{"compound": "YInSe3", "space_group": "P3m1", "system": "substitutional Sb on the Se site (Sb_Se) (next to 1 In), 1 in 27", "method": "HSE06+D3(BJ)", "remark": "doubtful: it includes the strain energy of another functional's geometry", "substitution energy [eV]": 3.01}